Within PET-OMat-S+D3(BJ) (machine-learned potential), the (100) surface of YSc4N5 [C2/m] (13.9 Å film) is found to have a γ_surf of 3.33 J m⁻².